Computed values

crystal & symmetry & system & theory & remark & result \\
\hline
rhombohedral LaAlO3 & R-3c & Si on Al's site next to a vacancy of La, in its lowest form at each charge & HSEsol & rough, as the host's stress is far from linear; the supercell may bias an open shell's anisotropy; not checked against measurements & gradient of formation energy against tensile biaxial strain, (001) plane, charge -1, p-type limit (EF at VBM) 164 meV/%; lowest slope of formation energy vs. tensile strain among defect orientations, uniaxial stress along [100], charge -1, Fermi level at the valence band maximum -35 meV/%; max. dE_f/dε over orientations (uniaxial stress ∥ [100], tensile ε > 0, q = -1, EF = E_VBM) 69 meV/% \\
non-crystalline In–Ga–Zn oxide with [In]:[Ga]:[Zn] = 1:4:1 & - & Ga atom (bonded to 4 O; to 5 O without the defect; 2.39 Å from the defect) at an O vacancy holding one H (charge +1; as H on metal; the missing O was bonded to 3 Ga and 1 Zn; nearest metals Ga at 1.8 Å, Ga at 2.0 Å, Ga at 2.4 Å, Zn at 2.6 Å and Ga at 3.6 Å) & LAK on r2SCAN geometries & such values missed their lab check; a learned potential made the glass & nuclear quadrupole coupling constant C_Q of ⁷¹Ga 12.4 MHz \\
a-In-Zn-O (cation ratio In:Zn = 1:5) & - & O atom (bonded to 4 Zn; 2.79 Å from the defect) at interstitial H (charge -1; as H on metal; nearest metals Zn at 1.6 Å, Zn at 1.9 Å, Zn at 2.1 Å, Zn at 3.0 Å and Zn at 3.1 Å) & r2SCAN & such values missed their lab check; a learned potential made the glass; usually not the lowest form at this charge; the sign means little, as η is near 1 & C_Q (e²qQ/h) of ¹⁷O 1.70 MHz; asymmetry parameter of the nuclear quadrupole interaction 0.98 \\
reaction SiF3(OSiF3) + H3PO4 → SiF3(OP(O)(OH)2) + SiF3(OH) in aqueous solution & - & un-ionized molecules at 1 M in pure water, without explicit solvation & ωB97M-V/SMD//B3LYP-D4 & checked against only a few measurements & ΔG_rxn at 25 °C 9.2 kJ/mol; reaction energy (electronic, no ZPE or thermal corrections) 10.4 kJ/mol \\
H-covered 3C-SiC(001)(2×1) & - & reaction NH3(g) + H* → NH2* + H2(g) (exchange with a surface group; the two bonds swap partners) at a surface Si atom, lateral cell area of 1.52 nm² & r2SCAN+rVV10 & not checked against measurements & pre-reaction adsorption energy, negative when bound -0.23 eV; overall reaction energy, from separated reactants to separated products -0.34 eV; reaction energy from separated reactants to adsorbed products, before desorption -0.38 eV; energy required to desorb the gaseous product 0.04 eV \\
single-electron reduction of neutral [CrF3(H2O)3] to [CrF3(H2O)2]⁻ with dissociation of H2O (aq) & - & - & ωB97M-V/SMD//B3LYP-D4 with 12 explicit outer waters & the method's mean absolute error on like measurements is 0.19 V & standard reduction potential on the SHE scale -0.77 V \\
the reaction CH3OH* + F* → CH3O* + HF* on Ir(211) precovered with 12.8 F per nm² & - & 1.09 nm² cell & harmonic transition-state theory on rev-vdW-DF2 & this method missed its lab check on clean surfaces' barriers; the layer rearranges into a higher form than its reference, and a lower one may exist & log10(kf/s⁻¹) at 200 °C, per site at unit coverages 6.0; log10(kf/s⁻¹) at 300 °C, per site at unit coverages 7.3; log10(kf/s⁻¹) at 400 °C, per site at unit coverages 8.2 \\
anatase (TiO2) & - & In-for-Ti substitution, at the chemical-potential limit giving the lowest formation energy, Δμ(In) = -2.98 eV, Δμ(Ti) = -7.8 eV (elemental references) & r2SCAN with HSE06 band edges & not checked against measurements & defect formation energy ΔHD,q (q = +3, EF = EV) 0.30 eV; defect formation energy ΔHD,q (q = +2, EF = EV) 0.96 eV; defect formation energy ΔHD,q (q = +1, EF = EV) 1.70 eV \\